Computed values

Crystal  System  Theory  Remark  Result
atomic Cl adsorbed on hydroxylated monoclinic HfO2(-111), with 2.3 terminal OH, 2.3 bridging OH and 2.3 H2O per nm²  adsorbate surface density 0.76 × 10¹⁸ m⁻²  r2SCAN+rVV10  not checked against measurements  adsorption energy, negative when adsorption is favourable -1.41 eV; ΔE$_{ads}$ relative to ½ Cl$_2$(g) -0.10 eV
gaseous Mo(CO)(PMe3)⁺  sextet, cation of: carbonyl(trimethylphosphine)molybdenum  PBE0-D3(BJ)//ωB97X-D3(BJ)  -  ΔE$_{el}$(sextet → quartet) 0.15 eV
gaseous SbOCl  name: chlorooxoantimony  ωB97M-V//ωB97X-D3(BJ)  -  E(cation, optimized) − E(cation, neutral geometry) -0.36 eV; anion energy change on optimisation from the neutral molecule's geometry -0.21 eV
the gas-phase ion-pair formation e⁻ + Al(EtCp)Me → Al(EtCp)⁺ + CH3⁻ + e⁻  -  PBE0-D3(BJ)//ωB97X-D3(BJ)  not checked against measurements  E$_{th}$ (thermochemical, 0 K) 8.48 eV